CuCr4VSe8 (F-43m, #216) by r2SCAN → Curie temperature 361 K, mean field temperature 481 K, Curie Weiss temperature 440 K, spin wave stiffness 234 meV Å², exchange stiffness 4.5 pJ/m
hexagonal Mg3BN3(10-12)/orthorhombic GeS(100) interface by r2SCAN+rVV10 → work of separation 1.14 J/m², interface dipole -1.66 eV
SrIrSi (Cmce, #64), 193Ir nuclear gamma resonance (NGR) spectrum by r2SCAN → quadrupole splitting (Ir) 5.03 mm/s, field gradient Vzz (Ir) 29.2 ×10²¹ V/m², field gradient's asymmetry (Ir) 0.87
V6CrPt (Amm2, #38) by r2SCAN + spin-orbit coupling → magnetic anisotropy constant 0.19 MJ/m³, magnetic anisotropy energy 0.042 meV per magnetic atom
SrMg4Au (Pmma, #51), 197Au nuclear gamma resonance (NGR) spectrum by r2SCAN → quadrupole splitting (Au) 0.59 mm/s, field gradient Vzz (Au) 4.92 ×10²¹ V/m², field gradient's asymmetry (Au) 0.94
tetragonal Ni2B(110)/orthorhombic TlI(010) interface by r2SCAN+rVV10 with HSE06 band edges (remark: this method failed a lab check: a barrier's change between two metals on one substrate) → electron barrier 0.58 eV
Mg2BrCl3 (R-3m), interstitial Br, in the growth that favours it most by r2SCAN+rVV10 with HSE06 band edges → formation energy with Fermi level at valence band top (charge -1) 6.48 eV
Ba8SbP4 (C2/m, #12) by r2SCAN+rVV10 → formation energy -1.13 eV per atom